Simulation summary

Q: What does HSE06 give for Co5NiS8 (I-4m2)?
A: The electronic density of states near the Fermi level (within about 0.4 eV) is 0.359 states/eV per atom.

Task: estimate the mBEEF result for Ca4GaP (P4/mmm).
Answer: electronic density of states near the Fermi level (within about 0.4 eV) 0.386 states/eV per atom

Task: estimate the r2SCAN result for a neutral rhodium vacancy (V_Rh) (next to 8 Ir and 4 Rh) in Ir5Rh3 (Cmmm) (simulation box of 32 atoms).
Answer: electronic density of states near the Fermi level (within about 0.4 eV) 1.039 states/eV per atom

Q: What does r2SCAN+SOC give for a boron-for-carbon substitution (B_C) (next to 6 Ti) in Ti3TaAl2C2 (P3m1) (with 12.5% boron)?
A: The electronic density of states near the Fermi level (within about 0.4 eV) is 0.375 states/eV per atom.

Task: estimate the r2SCAN+rVV10 result for Pd3C (R-3c).
Answer: electronic density of states near the Fermi level (within about 0.4 eV) 0.386 states/eV per atom

Q: What does PBEsol give for LaYPd2 (P4/mmm)?
A: The electronic density of states near the Fermi level (within about 0.4 eV) is 0.796 states/eV per atom.

Task: estimate the HISS result for Ga3AlN2Sb2 (P1).
Answer: electronic density of states near the Fermi level (within about 0.4 eV) 0.115 states/eV per atom

Q: What does PBEsol give for a neutral H interstitial in PdAu12Ag3 (P4/mmm) (32-atom cell)?
A: The electronic density of states near the Fermi level (within about 0.4 eV) is 0.308 states/eV per atom.